Calculated properties

Cu2ZrSTe2 (P-1), neutral Te vacancy (4-fold site), 24-atom cell / PBEsol (remark: doubtful: the moment doesn't fit the electron count, so bands are partly filled on this k-mesh) / total magnetic moment per cell: 1.625 Bohr magnetons / largest atomic spin magnetic moment: 0.478 Bohr magnetons
VPdTe4, iron incorporated on the vanadium sublattice (Fe(V)) in a sheet, 1-in-6 replacement / HISS / largest atomic spin magnetic moment: 1.760 Bohr magnetons
LaNiSiN (P4/nmm, tetragonal), neutral lanthanum monovacancy (V(La)), 32-atom supercell / rMS-RPBEl / density of states N(E) averaged over approximately E_F ± 0.4 eV: 0.436 states/eV per atom
Mg5Au6Ga (C2/m), neutral Ga-on-Mg antisite (next to 8 Au), 24-atom cell / mBEEF (remark: doubtful) / density of states N(E) averaged over approximately E_F ± 0.4 eV: 0.315 states/eV per atom
LuO2 (C2/m, monoclinic), calcium incorporated on the lutetium sublattice (Ca(Lu)), 1-in-8 replacement / SCAN+rVV10 / calculated widest DOS gap near the Fermi level E_F: 4.393 eV / calculated energy separation between the highest filled and lowest empty states: 0.000 eV
Ti6N2O (P-31m, trigonal) / r2SCAN / lattice constant a: 5.167 Å / c: 4.768 Å / calculated density: 4.989 g cm⁻³ / average distance from each atom to its closest neighbor: 2.097 Å / minimum nearest-neighbour distance: 2.094 Å
Y2Pt4NiGa3 (C222, orthorhombic) / r2SCAN+SOC / density of states N(E) averaged over approximately E_F ± 0.4 eV: 0.517 states/eV per atom
V2MoFe (Fm-3m, cubic) / PBEsol / density of states N(E) averaged over approximately E_F ± 0.2 eV: 0.547 states/eV per atom / arithmetic mean of the Voigt and Reuss shear moduli: 118.3 GPa / E_Hill: 306.5 GPa / second-order elastic constant C11: 477.8 GPa / second-order elastic constant C12: 134.8 GPa / second-order elastic constant C44: 91.97 GPa